At the GGA-PBEsol level, KSnPBr2 (P-6m2) shows a calculated density of 3.650 g/cc, an average distance from each atom to its closest neighbor of 2.776 angstrom, a cell parameter a of 4.391 angstrom, a unit-cell parameter c of 9.497 angstrom and a mean Sn-site bond distance (CN = 5) of 2.645 angstrom.